First-principles data

formula & symmetry & case & method & computed gap between filled and empty levels [eV] \\
\hline
orthorhombic ordered Sn$_{0.75}$Ge$_{0.25}$O$_2$ & Immm & substitutional antimony impurity at the tin site (Sb$_\text{Sn}$) (site 2 of 2), 1 in 6 & GGA-PBE & 0.000 \\
Mg2CdZn3O6 & P3m1 & N substituting for O (site 5 of 6), 1 in 18 & DFT-LDA & 0.000 \\
GeSb$_2$Se$_4$ & - & substitutional arsenic impurity at the selenium site (As$_\text{Se}$) (next to 3 Sb) in a sheet, under +2.4% of biaxial strain in its plane, 25% As & rev-vdW-DF2 & 0.000 \\
rhombohedral Cd$_2$HgZn$_2$S$_5$ & R3m & substitutional bismuth impurity at the sulfur site (Bi$_\text{S}$) (next to 4 Zn), 20% Bi & MS2 & 0.000 \\